Computed values

When double perovskite Ca2CoTaO6 is calculated with r2SCAN+U, the magnetic moment per atom is 0.00 Bohr magnetons per atom. When Ca3CdO4 (space group Cmmm) is calculated with r2SCAN's bands fitted to HSE06's (with spin-orbit coupling), the HSE06 band gap of the underlying bands, including spin–orbit coupling is 4.25 eV. We ran r2SCAN+rVV10 on CaY6Te8 (space group Fm-3m) and found that its computed Eg is 0.00 eV. When Zn3SeS2 (space group Imm2) (temperature: 300) is calculated with r2SCAN, the maximum directional lattice thermal conductivity at 300 K from the Boltzmann transport equation with r2SCAN is 21.63 W/m·K, the r2SCAN-BTE orientationally averaged lattice thermal conductivity at 300 K in the isotopically pure limit is 21.75 W/m·K, the four-phonon contribution to the total scattering rate of heat-carrying phonons at 300 K (BTE, r2SCAN) is 14.9 %, the mean free path above which phonons carry half of the heat at 300 K (Boltzmann transport, r²SCAN) is 229.6 nm, the r2SCAN phonon thermal conductivity in the a direction at 300 K from Boltzmann transport theory is 21.63 W/m·K and the lattice thermal cond. κ_latt ∥ b (T = 300 K, r2SCAN, Boltzmann eq.) is 19.31 W/m·K. We ran r2SCAN on B19 MoRh and found that its ρ is 11.40 g/cm³, its energy above the lowest-energy combination of other phases is 0 meV per atom, its atomisation energy per atom is 5.73 eV per atom and its N(EF) is 0.74 per eV per atom. When CoRu4Si (space group P4/mmm) is calculated with r2SCAN, the formation energy from the elements is -0.06 eV per atom. We ran HSE06 on Sr2Al2O5 (space group Pbca) and found that its magnetic moment per atom is 0.00 Bohr magnetons per atom. When BaAg2Au4 (space group I4/mmm) is calculated with r2SCAN, the cell volume per atom is 21.2 A^3/atom. We ran r2SCAN+U on Cu2CoTeO6 (space group I212121) and found that its cell volume per atom is 11.0 A^3/atom. We ran Boltzmann equation in r2SCAN on BaSr2O3 (space group P-3m1) and found that its proportion of the phonon thermal conductivity due to interband tunnelling at 300 K in r2SCAN is 6.23 %, its ratio of maximum to minimum directional lattice thermal conductivity at 300 K from the Boltzmann transport equation with the r2SCAN functional is 1.02, its minimum principal component of κph(300 K) from the BTE at the r²SCAN level is 4.15 W/m·K, its average frequency-normalised phonon broadening at 300 K at the r2SCAN level is 3.8 % and its orientation-averaged phonon thermal conductivity at 300 K from r²SCAN Boltzmann transport calculations is 4.21 W/m·K. When magnesium indium oxide (space group Imma) is calculated with phonons at Γ and the response to a field (r2SCAN), the static dielectric constant used in AMSET is 10.1 and the effective polar optical phonon energy is 66 meV. When Ca3Tm2Ge3O12 (space group Ia-3d) is calculated with r2SCAN, the cell volume per atom is 12.9 A^3/atom. We ran r2SCAN+rVV10 on the (114) surface of LaZnPO (space group P4/nmm) and found that its surface energy σ is 1.11 J/m2. We ran Meep, on r2SCAN with the gap of HSE06 on ThTa2O7 (space group C2/m) and found that its efficiency η of a metalens zone (λ = 532 nm) is 37.9 %. We ran derived from AMSET without the carriers' screening of phonons (r2SCAN's bands fitted to HSE06's, with spin-orbit coupling), and from the phonons' Boltzmann equation (r2SCAN+rVV10) on CdIn2S4 (space group Fd-3m) and found that its n-type zT_max at 900 K with κ_lat extrapolated from 300 K is 0.197. We ran r2SCAN on ordered Ga0.25Al1.75O3 (space group R-3) and found that its shear elastic modulus is 155 GPa and its Young's modulus is 386 GPa. We ran r2SCAN on Pt8In2As (space group P4/mmm) and found that its shear elastic modulus is 67 GPa and its Young's modulus is 182 GPa. We ran r2SCAN+rVV10 on Sc3AlO6 (space group R-3) and found that its ρ is 3.92 g/cm³, its energy above the lowest-energy combination of other phases is -1 meV per atom and its atomisation energy per atom is 7.13 eV per atom. We ran r2SCAN+U on Mn5V4O12 (space group C2/c) and found that its magnetic moment per atom is 0.14 Bohr magnetons per atom. When the (011) surface of CIF3 (space group Cmce) is calculated with r2SCAN+rVV10, the surface energy σ is 0.11 J/m2. When the SrZr2O5(010) surface (space group Cmcm) is calculated with r2SCAN, the ionization energy is 5.62 eV. We ran r2SCAN on BaAg4Al6 (space group P-6m2) and found that its phonon-limited resistivity at 300 K along the most conductive direction (r2SCAN, with any spin-orbit correction) is 12.53 micro-ohm cm. We ran r2SCAN on Mn17Fe12 (space group I-43m) and found that its shear elastic modulus is 63 GPa and its Young's modulus is 155 GPa. We ran r2SCAN on Pd4Zn3 (space group R-3) and found that its ρ is 10.44 g/cm³, its energy above the lowest-energy combination of other phases is 13 meV per atom, its atomisation energy per atom is 3.50 eV per atom and its N(EF) is 0.39 per eV per atom.